First-principles data

Formula  Case  Functional  Remark  Stable charge state for EF from EV to EC in In0.5Ga0.5As [e]
V_As–2F complex near the Al2O3/cation-terminated In0.5Ga0.5As(001) interface  2.0 Å inside In0.5Ga0.5As from interface 1, the cation-terminated top In0.5Ga0.5As (001) surface capped by Al2O3  HISS  one site in one model; shallow levels aren't counted  1